Formula & Symmetry & Method & Remark & Formation energy [eV/atom] & measured \\
\hline
Mg4CuGa & I422 & DFT (r2SCAN) & - & -0.11 & - \\
GaHRb & R3̄m & DFT (PBEsol) & - & -0.18 & - \\
FeTa₅ & P4/mmm & RPA@PBEsol & doubtful: it includes the strain energy of another functional's geometry & -0.04 & - \\
Ti2NiPd2 & Cm & AM05 & doubtful: it includes the strain energy of another functional's geometry & -0.49 & - \\
O₆Pd₂RaSr & P3m1 & DFT (PBEsol) & - & -1.49 & - \\
Al₂MgSe₄ & Cccm & BLYP & - & -0.96 & - \\
GaSnZn₅ & P4/mmm & AM05 & - & 0.14 & - \\
BaCuLaSe₄ & I4mm & MS1 & - & -1.41 & - \\
Au₂BaS₃SeSi & P1 & r2SCAN+D3(BJ)-ATM & doubtful: it includes the strain energy of another functional's geometry & -1.00 & - \\
Mg2HgZnSe4 & P3m1 & DFT (r2SCAN) & - & -0.99 & - \\
ClO₄Rb & I4̄2m & hybrid DFT (HSE06) & - & -0.69 & ClO4Rb (Pnma): formation enthalpy -103.87 kcal/mol (298 K) \\
AuLaSe₂ & Pnnm & hybrid DFT (HSE06) & - & -1.45 & - \\
Mo3IrPt2 & P4/mmm & rev-vdW-DF2 & - & -0.30 & - \\
Y4HfZrN6 & C2/m & DFT (r2SCAN) & - & -1.98 & - \\
HfMoSi & P6̄2m & DFT (r2SCAN) & - & -0.66 & - \\
Al₄Ga₃La₂Zn & P4̄m2 & hybrid DFT (HSE06) & - & -0.52 & - \\
BaGe₂Ni₂O₇ & I4/mmm & hybrid DFT (HSE06) & not the ground state & -1.76 & - \\
Ca₂CdRh₃ & R3̄m & PET-OMat-S (machine-learned potential) & - & -0.36 & - \\
Al₄BaZn₃ & P4/mmm & DFT (LDA) & - & -0.19 & - \\
SSbScSeTe & Cm & HSE06+D3(BJ) & - & -1.09 & - \\
As₃BiIn₄ & Amm2 & AM05 & - & -0.11 & - \\
Tl2InH3F6 & C2/m & DFT (LDA) & doubtful: it includes the strain energy of another functional's geometry & -1.78 & - \\
ordered Sn₀.₃₇₅Ge₀.₃₇₅Si₀.₂₅ & P3m1 & MACE-MPA-0 (machine-learned potential) & - & 0.08 & - \\
phosphorus triiodide & P1̄ & rVV10 & - & -0.39 & PI3 (P63): formation enthalpy -10.9 kcal/mol (298 K, relative to white phosphorus) \\
ordered LiTa₀.₇₅Nb₀.₂₅O₃ & Im3̄m & DFT (r2SCAN) & - & -2.74 & - \\
AlAu₆Mo & P4/mmm & hybrid DFT (HSE06) & not the ground state & 0.10 & - \\
Ca₄Ni & Pm3̄m & MACE-MPA-0 (machine-learned potential) & - & -0.03 & - \\
CdMgSn & P4/nmm & optB86b-vdW & doubtful: it includes the strain energy of another functional's geometry & -0.08 & - \\
BiNa₂Se₄Y & P2/m & r2SCAN+D3(BJ)-ATM & - & -1.44 & - \\
I₃Li₂Tl & P4̄m2 & SCAN & - & -1.25 & - \\
CaO₆SeSn & P312 & DFT (PBEsol) & - & -1.62 & - \\
PPd₃Y & I4mm & DFT (PBEsol) & - & -0.92 & - \\